Computed values

[r²SCAN] (100)-oriented TaNO surface (I41md), 7.8-Å-thick slab: ionisation energy = 6.5 eV
[rev-vdW-DF2] Sc2CF2 (R-3m), nanosheet, 2-layer slab: ionisation energy = 5.2 eV
[N12] CaPb2Br6, nanosheet: ionisation energy = 6.8 eV
[GGA-PBEsol] (100)-oriented zircon-type ytterbium vanadate surface, 7.0-Å-thick slab (remark: 4f levels left out): ionisation energy = 7.4 eV
[HISS] (110)-oriented Sr4CaO5 surface (I4/m), 22.6-Å-thick slab: ionisation energy = 4.7 eV
[LDA] V2CdBr6, neutral missing Br atom (next to 3 V) in a sheet, 27 atoms per supercell (remark: not the ground state): ionisation energy = 4.7 eV
[HSE06] (100)-oriented Ag2S3 surface (Fdd2), 12.0-Å-thick slab: ionisation energy = 6.1 eV
[r²SCAN] CsAcS2 (R-3m), (11-20) surface, 11.1 Å film: ionisation energy = 4.1 eV
[HSE03] (100)-oriented Cs2VF4 surface (I4/mmm), 4.2-Å-thick slab (remark: not the ground state): ionisation energy = 2.5 eV
[HSEsol] PoHgSe2 (C2/m), nanosheet, 4-layer slab: ionisation energy = 5.4 eV
[HISS+SOC] (100)-oriented Cs2TlSb surface (Imm2), 13.8-Å-thick slab: ionisation energy = 2.3 eV
[r2SCAN+D3(BJ)] MgPSe3 (R-3), sheet, 2 layers: ionisation energy = 6.3 eV
[r2SCAN+D3(BJ)] CdCl2-type cadmium dibromide, nanosheet, 5-layer slab: ionisation energy = 7.6 eV
[r²SCAN] (010)-oriented BaPb4Se5 surface (Immm), 12.4-Å-thick slab: ionisation energy = 4.4 eV
[LDA] BaBiS2F (P4/nmm), (100) surface, 6.3 Å film: ionisation energy = 4.5 eV
[PBEsol+D3(BJ)] Sn2Ge2S3Se5 (Pm), nanosheet, 3-layer slab (remark: doubtful): ionisation energy = 6.1 eV